PBEsol predicts that Fe2BaP2O8 (space group R-3) has a computed gap between the highest occupied and lowest unoccupied levels of 0.000 eV. HSE06 predicts that silicon at the arsenic position (SiAs) in Ga6N2P3As (space group P3m1) (substitution level 1/4) has a computed gap between the highest occupied and lowest unoccupied levels of 0.000 eV. DD-PBE0 gives indium at the tin position (InSn) in SnTlCl3 (space group P-1) (substitution level 1/6) a computed gap between the highest occupied and lowest unoccupied levels of 1.756 eV, a total magnetic moment per cell of 1 μ_B and a maximum spin magnetic moment on a single atom of 0.409 μ_B. PBEsol predicts that arsenic at the nitrogen position (AsN) (next to 2 Ga and 2 In) in ordered In0.25Ga0.75N (space group P-4m2) (substitution level 1/16) has a computed gap between the highest occupied and lowest unoccupied levels of 0.000 eV. PBEsol predicts that N substituting for O (site 3 of 3) in Rb2LiAsO4 (space group Cmc21) (1 in 24) has a computed gap between the highest occupied and lowest unoccupied levels of 0.610 eV. mBEEF gives Si11C (space group Pmm2) a computed gap between the highest occupied and lowest unoccupied levels of 0.033 eV. PBEsol predicts that Sn5GeSe6 (space group C2/m) has a computed gap between the highest occupied and lowest unoccupied levels of 0.016 eV. HSE06 gives a neutral titanium vacancy defect (VTi) in TiCuO3 (space group P-1) (30 atoms per supercell) a computed gap between the highest occupied and lowest unoccupied levels of 1.396 eV, a total magnetic moment per cell of 0.000 μ_B and a maximum spin magnetic moment on a single atom of 0.755 μ_B. r²SCAN predicts that Ga19Sn2P15Sb6 (space group Cm) (far pair) has a computed gap between the highest occupied and lowest unoccupied levels of 0.000 eV. r²SCAN+SOC gives nitrogen at the selenium position (NSe) in ScAsSe (space group Pnma) (substitution level 1/8) a computed gap between the highest occupied and lowest unoccupied levels of 0.000 eV. rVV10 predicts that indium at the mercury position (InHg) in HgAt2 (space group P42/nmc) (substitution level 1/8) has a computed gap between the highest occupied and lowest unoccupied levels of 0.000 eV. PBEsol predicts that Sb substituting for Hg (site 2 of 4) in Cd3Hg4Te7 (space group Cm) (1 in 8) has a computed gap between the highest occupied and lowest unoccupied levels of 0.000 eV. MS0 predicts that gallium at the zinc position (GaZn) (site 2 of 4) in ordered Hg0.5Zn0.5S0.75Te0.25 (space group Pm) (substitution level 1/8) has a computed gap between the highest occupied and lowest unoccupied levels of 0.000 eV. DD-r²SCANH predicts that germanium at the molybdenum position (GeMo) in MoBaO4 (space group C2/c) (substitution level 1/4) has a computed gap between the highest occupied and lowest unoccupied levels of 3.393 eV, a total magnetic moment per cell of 2 μ_B and a maximum spin magnetic moment on a single atom of 0.712 μ_B. r²SCAN predicts that a neutral ruthenium vacancy defect (VRu) in FeRuTe4 (space group P2/m) (24 atoms per supercell) (remark: doubtful: the moment doesn't fit the electron count, so bands are partly filled on this k-mesh) has a computed gap between the highest occupied and lowest unoccupied levels of 0.000 eV. HSE06 gives arsenic at the silicon position (AsSi) (site 2 of 3) in ordered Sn0.0625Ge0.75Si0.1875 (space group P3m1) (substitution level 1/9) (remark: doubtful: the moment doesn't fit the electron count, so bands are partly filled on this k-mesh) a computed gap between the highest occupied and lowest unoccupied levels of 0.000 eV, a total magnetic moment per cell of 0.501 μ_B and a maximum spin magnetic moment on a single atom of 0.032 μ_B.